Calculated properties

With HSE06 ΔSCF on r2SCAN+rVV10 geometries, we obtain for an N atom (bonded to H, C and Si; one of 2 alike) of intact adsorbed SiH2(NHtBu)2 on surface-fluorinated (-111)-oriented monoclinic HfO2 (fluorine areal density 18.3 nm⁻²) (at a coverage of 0.76/nm²) (remark: its lab check passed, but had no case like this; the surface is metastable, as it has a lower form; a bond of the surface opens) a BE(N 1s) relative to E_vac of the surface prior to adsorption (single-line experimental calibration) of 403.70 eV.
Calculations on an added N atom (bonded to 1 Si at 1.74 Å and 3 Mo at 2.14 Å; 1.5 Å outside the electrode's outer plane) at N on O's site (1.5 Å outside the electrode's outer plane) in a stack of amorphous SiO2 sandwiched between Mo(110) electrodes with 1.8 additional O atoms/nm² with PBEsol ΔSCF on r2SCAN geometries (remark: atoms' shifts narrowly missed their lab check; one small model of the interface; the stack has a lower, rebuilt form; the oxide's binding energies are probably too high) yield a N 1s XPS peak position in binding energy (E_F = 0, calibrated to one measured peak) of 397.33 eV.
Calculations on an N atom (in H3N2; bonded to H and N, and to 2 Ta of the surface) of the adsorbed product of the step N2H4 → NHNH2* + H* (N2H4 dissociates at a bond to H) on bare Ta(110) (coverage 0.81 per nm²) with PBEsol ΔSCF on r2SCAN+rVV10 geometries (remark: the product may have lower forms) yield a BE(N 1s) relative to the Fermi edge with single-line experimental calibration of 399.34 eV.
With PBEsol ΔSCF on r2SCAN+rVV10 geometries, we obtain for an N atom (in H6NSi2; bonded to 2 Si, and to Si of the surface) of reacted trisilylamine (split into SiH3 (on Ge) and H6NSi2 (on Si)) on p(2×2) asymmetric-dimer phase of clean Si0.5Ge0.5(100) (at a coverage of 0.82/nm²) (remark: its lab check passed, but had no case like this; one random arrangement of the alloy; other products may be lower) a BE(N 1s) relative to E_vac of the surface prior to adsorption (single-line experimental calibration) of 402.42 eV.
With HSE06 ΔSCF on r2SCAN+rVV10 geometries, we obtain for an N atom (in C6H16NSi; bonded to 2 C and Si) of reacted SiH3(NiPr2) (split into C6H16NSi (on O) and H (on Zn)) on hydroxylated wz-ZnO(0001) (5.6 μ-OH nm⁻²) (at a coverage of 0.92/nm²) (remark: its lab check passed, but had no case like this; the slab has an unscreened polarization field; the slab's own field lowers the top's lines by roughly 0.2 eV against the substrate's; other products may be lower) a BE(N 1s) relative to E_vac of the surface prior to adsorption (single-line experimental calibration) of 401.62 eV.
With PBEsol ΔSCF on r2SCAN+rVV10 geometries, we obtain for a surface N atom (bonded to 3 Al, and to Si of the adsorbate; 0.2 Å above the adsorbate-free surface's top heavy atom) beside the adsorbed product of the step Si2Cl6 → SiCl3* + SiCl3* (SiCl3 = trichlorosilyl) on clean AlN(10-10) (at a coverage of 1.08/nm²) (remark: its lab check passed, but had no case like this; the product may have lower forms) a BE(N 1s) relative to E_vac of the surface prior to adsorption (single-line experimental calibration) of 402.80 eV and a N 1s CLS relative to the substrate component of 1.45 eV.
With HSE06 ΔSCF on r2SCAN+rVV10 geometries, we obtain for an N atom (in C8H20N3W; bonded to 2 H and W) of the adsorbed product of the step N-W(NtBu)2(NMe2)* + NH3 → N-W(NtBu)2(NH2)* + HNMe2 (earlier: W(NtBu)2(NMe2)2 binds at N-H and loses NMe2 as HNMe2) on β-Si3N4(0001) (6.0 NH2/nm², 6.0 NH/nm²) (at a coverage of 0.67/nm²) (remark: its lab check passed, but had no case like this; the product may have lower forms) a BE(N 1s) relative to E_vac of the surface prior to adsorption (single-line experimental calibration) of 402.60 eV and a N 1s CLS relative to the substrate component of 2.17 eV.
With HSE06 ΔSCF on r2SCAN+rVV10 geometries, we obtain for an N atom (in a molecule with no bond to the surface; bonded to 3 C; accepting an H bond from O) of intact adsorbed NEt3 on Si(100)-2×1 surface saturated with H–Si–Si–OH dimers, all oriented the same way within a row (at a coverage of 0.85/nm²) (remark: the surface is metastable, as it has a lower form) a BE(N 1s) relative to E_vac of the surface prior to adsorption (single-line experimental calibration) of 404.18 eV.